Computed values

Formula & System & Theory & Remark & Result \\
\hline
O vacancy near the interface of a-SiO2 on ML MoS2 & d = 3.2 Å from interface 2 into a-SiO2, local coordination 2 × Si & HISS & one site in one model; one charge is only metastable; not converged with the cell's size; the same calculation in HSE06 missed its lab check & trap level E_t(+2/+1) measured from E_V of the MoS2 monolayer -0.06 eV; trap level E_t(+2/0) measured from E_V of the MoS2 monolayer -0.51 eV \\
O vacancy near the interface of a-Al2O3 on ML MoS2 & d = 6.3 Å from interface 2 into a-Al2O3, local coordination 3 × Al & r2SCAN+rVV10 & one site in one model; one charge is only metastable; includes a wider rearrangement of the stack; not converged with the cell's size; a lower structure may be missing; the same calculation in HSE06 missed its lab check & trap level E_t(+2/0) measured from E_V of the MoS2 monolayer 2.99 eV \\